Simulation summary

When a Pd-for-Mg substitution in magnesium aluminium oxide spinel is calculated with DFT-HSE06, the zero-phonon line (ZPL) for hole capture at q = -1 is 4.13 eV, the relaxation energy for hole capture in charge state -1 is 1.06 eV, the average phonon energy for hole capture in charge state -1 is 79 meV, the Huang–Rhys factor S (lower bound, hole capture, q = -1) is 13.4, the classical hole capture barrier from the configuration coordinate diagram (initial charge -1) is 2.22 eV and the luminescence band maximum for radiative capture of a hole by the defect with charge -1 is 3.07 eV. When a Gd-for-Mo substitution in 2H-molybdenum(IV) selenide is calculated with DD-RSH-CAM (remark: the carriers may be the host's own; this method missed its lab check on levels), the no-phonon line energy for electron trapping by the defect in charge state 0 is 1.09 eV, the Franck–Condon shift for electron capture at charge 0 is 0.03 eV, the Eem (radiative e⁻ capture, initial charge 0) is 1.06 eV and the luminescence band width at room temperature for capture of an electron by the defect with charge 0 is 0.09 eV.